Tl2O in R-3m / r2SCAN+rVV10 / atomic volume 22.6 Å^3/atom
Co₂BeSi₂ in P4̄c2 / DFT-r2SCAN / atomic volume 10.8 Å^3/atom